Simulation summary

Within DFT-r2SCAN, La2Rh4ZnGa3 in P-4m2 is found to have an average La Bader charge of 1.62 e, an average Rh Bader charge of -0.99 e, an average Zn Bader charge of 0.17 e and an average Ga Bader charge of 0.18 e.
Sc2Mg2C in R-3m was studied in DFT-r2SCAN, where its average Sc Bader charge equals 1.51 e, its average Mg Bader charge equals -0.36 e and its average C Bader charge equals -2.30 e.
Within DFT-r2SCAN, ZnMo2O7 in P21 is found to have an average Zn Bader charge of 1.47 e, an average Mo Bader charge of 2.77 e and an average O Bader charge of -1.00 e.
Nb<sub>6</sub>NiCu in I4/mmm was studied in DFT-r2SCAN, where its average Nb Bader charge equals 0.31 e, its average Ni Bader charge equals -1.01 e and its average Cu Bader charge equals -0.82 e.